Calculations on Rb2S3 (space group Cmc21) with PBE+D3(BJ) yield a reciprocal of the direction-averaged inverse hole effective mass of 2.747 mₑ. With PBE+U, we obtain for K3NaMn2F8 (space group P-3m1, no. 164) a lattice constant a of 6.153 angstrom and a c lattice constant of 7.774 angstrom. Calculations on AgZn (space group P4/mmm, no. 123) with PBE+D3(BJ) yield a N(E) within ~0.2 eV of EF of 0.241 states/eV per atom. Calculations on Li4Fe5Sb3O16 (space group P1, no. 1) with DFT-r2SCAN yield a largest on-site spin moment of 4.090 μ_B. With DFT-PBE, we obtain for NbAg (space group P4/nmm, no. 129) (-1% (001) biaxial strain) a N(E) within ~0.2 eV of EF of 0.813 states/eV per atom and a mean Fermi velocity ⟨vF⟩ of 4.004 10⁵ m/s. With DFT-PBEsol, we obtain for Ga3Al2BN6 (space group P3m1) a calculated minimum direct band gap of 2.628 eV. With PET-OMAD-S (machine-learned potential), we obtain for AuAl (space group Pm-3m, no. 221) a cell volume per atom of 16 Å3/atom. Calculations on HgZn2SeTe2 (space group P3m1, no. 156) with Stillinger-Weber (force field) (remark: without LO-TO splitting) yield a highest Γ-point phonon frequency of 304 cm⁻¹.